{"formula": "4H-SiC", "sg": "P6_3mc", "case": "Ti_Si, 4H polytype, charge -1, spin 1/2, on the quasi-cubic site of Si, about C1 symmetry", "xc": "DD-PBE0 on HSE06 geometries", "remark": "not fully relaxed; sensitive to the k-mesh", "combined contribution of all carbon atoms to the net spin magnetisation [electrons]": 0.10, "combined contribution of all silicon atoms to the net spin magnetisation [electrons]": 0.15, "combined contribution of all titanium atoms to the net spin magnetisation [electrons]": 0.76}